Computed values

| formula | symmetry | case | functional | result |
|---|---|---|---|---|
| CTe2 | Pbcn | at 1 GPa | r²SCAN+D3(BJ) | average volume per atom 31 Å³ per atom |
| HfPd<sub>8</sub> | No. 139 | - | AM05 | density of states within about 0.2 eV of the Fermi energy 0.938 states/eV per atom |